## Tl2Sn2S3 (C2/c), (20-1) facet, terminated by TlSnS over S
r2SCAN+rVV10 results
γ_surf: 0.32 J/m^2